At the SevenNet-l3i5 (machine-learned potential) level, monoclinic ordered PbS0.8Se0.2 (C2/m) (biaxially strained by +3% in the (001) plane) shows a volume of 28.7 Å³ per atom.
At the PBE level, rock-salt zirconium mononitride (Fm-3m) shows a formation energy of -1.76 eV per atom. As measured, it has a formation enthalpy of -366 kJ/mol (cubic).
According to MS2, trigonal In3Ag2Au3Pd4 (P-3m1) (remark: doubtful: it includes the strain energy of another functional's geometry) has a formation energy of -0.32 eV per atom.
At the r2SCAN level, orthorhombic WV3O8 (Cmmm) shows a volume of 10.4 Å³ per atom.
At the MACE-MPA-0 (machine-learned potential) level, hexagonal SnIn (P63/mmc) (biaxially strained by +1% in the (11-20) plane) shows a volume of 29.7 Å³ per atom.
At the SCAN level, monoclinic NiCo2VSi2 (P21/m) shows a density of states within about 0.4 eV of the Fermi level of 0.736 states/eV per atom.
According to PET-MAD-S 1.6 (machine-learned potential), trigonal TaTi2 (P3m1) has a bulk modulus of 122 GPa.
According to rVV10, graphite (C) (P63/mmc) (+2% biaxial strain in the (0001) plane) has a lattice constant a of 2.520 Å, a density of 2.146 g/cm³, a mean distance to the nearest neighbour of 1.455 Å, a shortest distance from C to its first shell of neighbours of 1.455 Å, a longest distance from C to its first shell of neighbours of 1.455 Å and a strain normal to the (0001) plane of 0.440 %. When unstrained C (graphite, P63/mmc) is measured, the density is 2.2 g/cm³ (single crystal). When unstrained C (hexagonal, P63/mmc) is measured, a = 2.461, c = 6.701 Å (293 K).